Simulation summary

Formula; System; Method; Remark; Result
V_O in an amorphous-ZrO₂ stack between TiN(001) electrodes; 2.3 angstrom from the electrode's outer atomic plane at interface no. 2, bonding partners 1 Ti and 3 Zr, 8.6×10¹³ per square centimetre; LAK; "one site in one model; the defect moves or rebonds away from this site"; ΔN_Bader of the electrode due to the defect (positive for electrons gained) 1.64
gaseous MgBr2; name: magnesium dibromide; binary-encounter-Bethe (BEB) theory on Hartree-Fock orbitals with an ωB97M-V threshold; not checked against measurements; "⟨σ_ion v⟩ for Maxwellian electrons at kT_e = 2 eV 3.7e-16 m³/s; ⟨σ_ion v⟩ for Maxwellian electrons at kT_e = 3 eV 3.2e-15 m³/s; ⟨σ_ion v⟩ for Maxwellian electrons at kT_e = 5 eV 2e-14 m³/s; ⟨σ_ion v⟩ for Maxwellian electrons at kT_e = 10 eV 9.3e-14 m³/s"
GaMe3 adsorbed on bare θ-TaN(0001), ending in Ta; molecular adsorption, coverage 1.12 nm⁻²; r²SCAN+rVV10; "the surface is metastable, as it has a lower form; at best metastable, as a reacted form is lower in r2SCAN+rVV10"; "deformation energy of the surface 0.23 eV; deformation energy of the adsorbate 1.87 eV; interaction energy of the deformed adsorbate and surface -4.63 eV; nonlocal dispersion contribution to the adsorption energy -0.57 eV"
the aqueous reaction HF + H4O6Si4 (SMILES O1[SiH]2O[SiH]3O[SiH]1O[SiH](O2)O3) → H5FO6Si4 (SMILES O[SiH]1O[SiH]2O[SiH](F)O[SiH](O1)O2); undissociated molecules at 1 mol/L in pure water, no explicit solvent; DLPNO-CCSD(T)/CBS//B3LYP-D4 plus ωB97M-V/SMD solvation; "checked against only a few measurements; the continuum hydrates HF too weakly"; change in Gibbs energy on reaction at 25 °C -83.3 kJ mol⁻¹
SiMe3(NEt2) adsorbed on α-cristobalite SiO2(101) with 4.9 single silanols per nm²; coverage 0.61 per nm², intact; r²SCAN+rVV10; this method missed its lab check; adsorption energy, negative when adsorption is favourable -1.02 eV
a-Al₂O₃/a-InGaZn₄O₇ interface with a nearby oxygen vacancy; z = 1.0 Å into amorphous InGaZn₄O₇, with z = 0 at interface 1; TASK; "one site in one model; the glass itself may hold the carrier; a lower structure may be missing; the same calculation in HSE06 missed its lab check"; Et − Ev (+2/0), a-InGaZn₄O₇ 1.92 eV
wurtzite ZnO alloyed with Ca at 4.17% of the cation sites; no applied stress, one quasirandom Zn₄₆Ca₂O₄₈ supercell, single-domain homogeneous reversal by way of the h-BN-type structure; r²SCAN+rVV10; -; "mean anion displacement relative to the cations 1.239 Å; path-averaged effective charge of an anion -2.00 e"
amorphous Si₃N₄ surface with 4.3 NH₂ nm⁻² and 4.3 NH nm⁻²; "tetrakis(dimethylamido)hafnium adsorbed on a full inhibitor layer of benzotriazole (bound by benzotriazole + NH2* → C6H4N3* + NH3; 3.4 per nm²), less one molecule per cell,, 1.16 nm² surface unit cell"; transition-state theory on rev-vdW-DF2//r²SCAN+rVV10; "not checked against measurements; one patch of a glass that a learned potential made; the slab has a lower form; with estimated vibrations"; "Arrhenius activation energy Ea,des for desorption of the intact molecule, T = 250 °C 0.77 eV; common logarithm of k_des in s⁻¹ for the molecularly adsorbed species leaving intact at 150 °C 9.9; common logarithm of k_des in s⁻¹ for the molecularly adsorbed species leaving intact at 250 °C 11.7; common logarithm of k_des in s⁻¹ for the molecularly adsorbed species leaving intact at 350 °C 12.8"
Zn adatom on free-standing O-doped 1H-MoS₂ monolayer (one upper-face S replaced by O); adsorption geometry, approach from the underside; r²SCAN+rVV10; -; "Bader effective charge of Zn, positive for electron loss 0.10 e; Hirshfeld magnetic moment of Zn 0.00 Bohr magnetons; total spin magnetic moment 0 Bohr magnetons; r_min(Zn–S) 3.20 Å"
oxygen vacancy (V_O) in low-density amorphous InGaZnO₄ (ρ = 4.75 g/cm³); mean value over the sites; DD-PBE0 + transition-state theory with r²SCAN prefactors; "a learned potential made the glass; not checked against measurements; in r2SCAN it would probably ionise first at most sites; a larger cell would probably lower r2SCAN's barrier at most sites"; "lg(k/s⁻¹) of lowest-barrier vacancy hopping at 100 °C in charge state 0 -9.8; lg(k/s⁻¹) of lowest-barrier vacancy hopping at 250 °C in charge state 0 -3.1; lg(k/s⁻¹) of lowest-barrier vacancy hopping at 400 °C in charge state 0 0.7"
removal of one fluorine atom from an isolated CH₂FCF₂ molecule to leave CH₂FCF; parent molecule: 1,1,2-trifluoroethyl radical; CCSD(T)//ωB97X-D3(BJ); not checked against measurements; bond dissociation energy (BDE) at 0 K 4.53 eV
freestanding HfO₂ membrane with (101) faces and 8 cation layers, derived from the monoclinic P21/c polymorph; before adsorption; HSE06 on r²SCAN+rVV10 geometries; "this method missed its lab check; the k-mesh can miss a band edge"; average bulk-referenced IP of the two surfaces 6.97 eV
Ga–O bond cleavage in Ga(OH)F(H₂O)-OGa(OH)₂(H₂O) (a cluster model of Ga₂O₃) by F⁻ in aqueous solution; plus 3 explicit H2O, etchant conc. 1 M, route beginning with attachment of the incoming group to the metal; ωB97M-V/SMD//B3LYP-D4; "this method missed its lab check; the metal has fewer neighbors than in many solids, so may react far more easily than its film; the metal may hold too few waters; ωB97M-V's barriers on metals are below measured ones; forms with a further bridge, which can be much lower, were left out"; "gas-phase electronic energy term in the Gibbs free energy barrier ΔG‡ at 25 °C -0.7 kJ mol⁻¹; continuum solvation term of the activation Gibbs energy ΔG‡ at 25 °C 28.2 kJ mol⁻¹; ZPE correction to the activation free energy at 25 °C -2.2 kJ mol⁻¹; thermal enthalpy contribution to the Gibbs free energy of activation at 25 °C -3.0 kJ mol⁻¹; −TΔS‡ at 25 °C 4.9 kJ mol⁻¹"
exchange reaction SiCl(CH₃)₃(g) + BH₃(g) → SiH(CH₃)₃(g) + BH₂Cl(g); -; ωB97M-V//ωB97X-D3(BJ); not checked against measurements; ΔH‡ (298 K, singlet path, vs. separated reactants) 48.4 kJ mol⁻¹
reaction between adsorbed acetylacetonate and adsorbed atomic oxygen forming CH₃C(O)CHC(CH₂)O* and OH* on Pt(111); acac: acetylacetonate; rev-vdW-DF2; not checked against measurements; surface reaction energy ΔE, each adsorbate in its own cell -0.23 eV
rutile TiO2 with 1 Si for Ti in 8 formula units; (101) film clamped to the lattice of MoO2, space group P1, the ideal rutile cell's axes; DFT-PBEsol; the same calculation in PBEsol on the r2SCAN+rVV10 structure missed its lab check; "optical relative permittivity parallel to a 5.64; ε∞ along b 5.81; optical permittivity ε∞ along c 7.56"
originally adsorbate-free NiSi(010) (space group setting Pnma, shortest cell edge b) after an uptake of 10.6 Cl atoms/nm²; removal of one surface atom as SiCl4(g), surface unit cell of 1.13 nm²; r²SCAN+rVV10; "not checked against measurements; a rebuilt layer, which a real surface needn't reach; an upper bound; the starting surface has a lower form"; removal energy at the easiest site found, with any ligands taken from the surface 1.81 eV
thermal ALD of RhAl on Al/Rh-terminated RhAl(110) from RhCp(CO)2, then AlH3(N(CH3)3); doses: 10 Pa for 2 s then 100 Pa for 10 s, with 5 s purges; a mean-field microkinetic model on r²SCAN+rVV10//rev-vdW-DF2 (worse than guessing on published processes); "this model missed its lab check; the model has no sink for the precursor's carbon, so any that stays limits growth; the cycles deposit an excess of the co-reactant's metal, off the film's composition, with solid AlN favoured; the amount may depend on the film's assumed reach; the co-reactant alone keeps depositing its own metal"; "net Al GPC at 400 °C 470000 atoms/nm²; net Rh GPC at 400 °C 6.3 atoms/nm²"
hydroxylated α-Al₂O₃(0001) (15.3 bridging OH per nm²) with adsorbed BF₃; molecular adsorption, coverage 0.73 nm⁻²; r²SCAN+rVV10; -; "deformation energy of the surface 0.64 eV; deformation energy of the adsorbate 1.70 eV; interaction energy of the deformed adsorbate and surface -3.93 eV; nonlocal dispersion contribution to the adsorption energy -0.23 eV; change in zero-point vibrational energy on adsorption 0.03 eV; highest adsorbate harmonic frequency 1154 1/cm"
single water molecule introduced into a-In₂O₃ (remaining whole or reacting to form two -OH groups); at a site beside a void where it rests at charge 0 as two hydroxyls, with O bonded to In at 2.15 Å, In at 2.17 Å, In at 2.19 Å, and O bonded to In at 2.14 Å, In at 2.17 Å, Fermi level at the conduction band minimum, against water vapour; DFT-r2SCAN; "a learned potential made the glass; not checked against measurements, and a related check on crystals missed; without dispersion; one site in one model"; energy of formation for charge state 0 -1.22 eV
Cu₂O(100) with 5.6×10¹⁴ cm⁻² bridging OH (copper native oxide model); "reaction Ru(EtCp)2 → C14H17Ru* + H* (by C-H scission; Ru(EtCp)2 = bis(ethylcyclopentadienyl)ruthenium) at a full inhibitor layer of acetic acid (bound by AcOH + OH* → C2H3O2* + H2O; 5.6 per nm²), 1.43 nm² surface unit cell"; r²SCAN+rVV10; other bonds change too; "partial charge of the reacting O atom at the transition state from Bader analysis -1.10 e; partial charge of the reacting Cu atom at the transition state from Bader analysis 1.00 e; partial charge of the reacting C atom at the transition state from Bader analysis -0.26 e; partial charge of the reacting H atom at the transition state from Bader analysis 0.43 e"
Ge(100)-(2×1), with one H on each dimer atom; "surface Ge atom (bonded to 3 Ge, and to Hf of the adsorbate; 0.2 Å above the adsorbate-free surface's top heavy atom) beside the adsorbed product of the step Ge-H* + Hf(NEtMe)4 → Ge-Hf(NEtMe)3* + HNEtMe, coverage 0.78 per nm²"; r²SCAN on r²SCAN+rVV10 geometries; the product may have lower forms; "Bader effective charge of germanium in the ground state -0.33 e; Bader charge of Ge with the core hole (hole charge included) -0.57 e"
amorphous MoO₃ with an OH density of 4.1 nm⁻², as a model of native Mo oxide; reaction O-H* + HfCp(OMe)3 → O-Hf(OMe)3* + CpH (HfCp(OMe)3 = (cyclopentadienyl)trimethoxohafnium), 1.46 nm² surface unit cell; r²SCAN+rVV10; one patch of a glass that a learned potential made; "partial charge of the reacting H atom at the transition state from Bader analysis 0.41 e; partial charge of the reacting Hf atom at the transition state from Bader analysis 2.66 e"
perovskite-type SrTiO₃/BaZrO₃ superlattice with (110) interfaces; 3 and 1 cation planes in turn, stress-free, space group Pmc21, pseudocubic axes a ≤ b; r²SCAN+rVV10; "this method missed its lab check; the cell is polar, so this may be a frozen ferroelectric's response; omits the quantum motion that keeps real SrTiO3 non-polar"; "wavenumber of the soft transverse optical phonon polarised along a 46 1/cm; polar soft-mode frequency ωSM along b 46 1/cm; soft phonon frequency for polarization along c 144 1/cm; fractional soft-mode contribution to ε_ion along a 0.18; fractional soft-mode contribution to ε_ion along b 0.18; proportion of the ionic dielectric response along c arising from the soft phonon 0.38"